{"compound": "Li6V2O7", "space_group": "P-1", "method": "r2SCAN+U", "electron effective mass along a direction 8° from [10−1] [mₑ]": 2.7, "electron effective mass along a direction 21° from [1−11] [mₑ]": 8.6, "electron effective mass along a direction 11° from [111] [mₑ]": 22}
{"compound": "C13H15ClMoO3", "space_group": "P-1", "method": "r2SCAN+rVV10", "electron effective mass along a direction 8° from [100] [mₑ]": 12, "electron effective mass in a direction tilted 13 degrees from the c axis [mₑ]": 26}
{"compound": "BaSeF6", "space_group": "#166", "method": "DFT-r2SCAN", "mn* parallel to the (001) plane [mₑ]": 1.3, "electron effective mass along c [mₑ]": 1.9}
{"compound": "Na4Sn3S8", "space_group": "#15", "method": "DFT-r2SCAN", "electron effective mass along a direction 11° from [101] [mₑ]": 0.29, "effective mass of electrons along the crystallographic b axis [mₑ]": 0.40, "electron effective mass along a direction 14° from [10−1] [mₑ]": 0.55}
{"compound": "KBi", "space_group": "#14", "method": "r2SCAN+rVV10", "effective mass of electrons along the crystallographic b axis [mₑ]": 0.60, "electron effective mass perpendicular to the bc plane [mₑ]": 0.61, "electron effective mass along c [mₑ]": 0.85}
{"compound": "Al2BiAs", "space_group": "#122", "method": "r2SCAN+rVV10", "mn* parallel to the (001) plane [mₑ]": 0.20, "electron effective mass along c [mₑ]": 0.30}
{"compound": "C8H10ClNO3", "space_group": "#2", "method": "r2SCAN+rVV10", "electron effective mass along a direction 22° from [101] [mₑ]": 4.5, "electron effective mass along a direction 9° from [11−1] [mₑ]": 6.6, "electron effective mass along a direction 15° from [1−1−1] [mₑ]": 12}
{"compound": "AgSbSiO5", "space_group": "#52", "method": "DFT-r2SCAN", "electron effective mass along c [mₑ]": 0.37, "effective electron mass in the a direction [mₑ]": 0.39, "effective mass of electrons along the crystallographic b axis [mₑ]": 0.43}
{"compound": "Ba3Ga2Te6", "space_group": "#15", "method": "r2SCAN+rVV10", "effective mass of electrons along the crystallographic b axis [mₑ]": 0.50, "electron effective mass along a direction 20° from [101] [mₑ]": 0.78, "electron effective mass along a direction 20° from [10−1] [mₑ]": 4.0}
{"compound": "MoTe2", "space_group": "#187", "method": "r2SCAN+rVV10", "mn* parallel to the (001) plane [mₑ]": 0.59, "electron effective mass along c [mₑ]": 0.74}
{"compound": "CaP2N4", "space_group": "#9", "method": "DFT-r2SCAN", "electron effective mass m* along a direction tilted 12° from the reciprocal axis a* [mₑ]": 0.63, "effective mass of electrons along the crystallographic b axis [mₑ]": 1.2, "electron effective mass in a direction tilted 12 degrees from the c axis [mₑ]": 2.7}
{"compound": "NaTi2SbO6", "space_group": "#99", "method": "DFT-r2SCAN", "mn* parallel to the (001) plane [mₑ]": 0.95}